Compound & System & Method & A$_{iso}$(⁹Be) [MHz] & ⁹Be anisotropic hyperfine parameter b (A∥ = a + 2b) [MHz] & e²qQ/h (⁹Be) [MHz] & EFG asymmetry parameter η & net spin within the atom's Voronoi cell [electrons] & Spin-up minus spin-down s occupation in the atom's PAW sphere [electrons] \\
\hline
diamond (carbon) & beryllium-beryllium pair (Be$_{\mathrm{C}}$–Be$_{\mathrm{C}}$), charge +1, spin 1/2, about Cs symmetry, nucleus: Be with 3 C at 1.80 to 1.86 Å and 1 Be at 1.84 Å, part of the defect, 1.8 Å from the atom with the most spin & HSE06 hybrid DFT & 7.90 & -1.96 & 0.31 & 0.49 & 0.080 & -0.005 \\